{"formula": "B4AlNSb4", "sg": "Cm", "case": "neutral Li interstitial, 30-atom cell, from the pure elements", "xc": "revTPSS", "remark": "doubtful: it includes the strain energy of another functional's geometry", "defect formation energy [eV]": 0.00}
{"formula": "tetragonal strontium titanate", "sg": "I4/mcm, no. 140", "case": "neutral oxygen vacancy defect (VO) (6-fold site), 40-atom cell, from the pure elements", "xc": "revTPSS", "remark": "doubtful: it includes the strain energy of another functional's geometry", "defect formation energy [eV]": 5.51}
{"formula": "Co3Ni2Si10", "sg": "C2/m", "case": "neutral Si vacancy (site 3 of 5), 45-atom cell, from the pure elements", "xc": "GGA-PBEsol", "defect formation energy [eV]": 1.81}
{"formula": "HfTiS4", "sg": "Pc, no. 7", "case": "neutral hafnium-on-titanium antisite (HfTi), 24-atom cell, from the pure elements", "xc": "r²SCAN", "remark": "doubtful: it includes the strain energy of another functional's geometry", "defect formation energy [eV]": -1.19}
{"formula": "Al4TeSe2S", "sg": "P3m1, no. 156", "case": "neutral selenium-on-sulfur antisite (SeS), 32-atom cell, from the pure elements", "xc": "PBE+D3(BJ)", "defect formation energy [eV]": 0.38}
{"formula": "molybdenite (molybdenum disulfide)", "sg": "P63/mmc, no. 194", "case": "neutral hydrogen interstitial (H_{i}), under +2.4% of biaxial strain in the (0001) plane, 24-atom cell, Mo-rich", "xc": "LDA", "remark": "doubtful: it includes the strain energy of another functional's geometry", "defect formation energy [eV]": 1.20}
{"formula": "LuAlO3 (LuAP)", "sg": "Cm, no. 8", "case": "neutral aluminum vacancy defect (VAl) (4-fold site), 30-atom cell, from the pure elements", "xc": "GGA-PBE", "remark": "doubtful", "defect formation energy [eV]": 11.96}
{"formula": "Si3Ge2Sn", "sg": "P3m1, no. 156", "case": "neutral germanium vacancy defect (VGe) (site 1 of 2), 24-atom cell, from the pure elements", "xc": "r²SCAN", "remark": "doubtful: it includes the strain energy of another functional's geometry", "defect formation energy [eV]": 2.77}
{"formula": "SiGe7", "sg": "Amm2", "case": "neutral Ge vacancy (site 2 of 5), 32-atom cell, Si-rich", "xc": "GGA-PBE", "remark": "doubtful", "defect formation energy [eV]": 2.31}
{"formula": "TiS2", "case": "neutral S vacancy in a sheet, 48-atom cell, Ti-rich", "xc": "MACE-MPA-0+D3(BJ) (machine-learned potential)", "defect formation energy [eV]": -0.39}
{"formula": "Ni6GeSi", "sg": "P4/mmm", "case": "neutral Ge vacancy, 32-atom cell, from the pure elements", "xc": "PET-OMat-S (machine-learned potential)", "defect formation energy [eV]": 2.88}
{"formula": "Lu4AlNbO10", "sg": "Cc, no. 9", "case": "neutral oxygen vacancy defect (VO) (site 4 of 10), 32-atom cell, from the pure elements", "xc": "BLYP", "remark": "doubtful: it includes the strain energy of another functional's geometry", "defect formation energy [eV]": 6.21}